Computed values

[DFT-PBE] GaAl2As3 (space group P3m1, No. 156), neutral interstitial aluminum (Al_i), 36-atom cell: calculated gap between the highest occupied and lowest unoccupied levels = 0.000 eV, calculated width of the largest electronic gap close to EF = 0.208 eV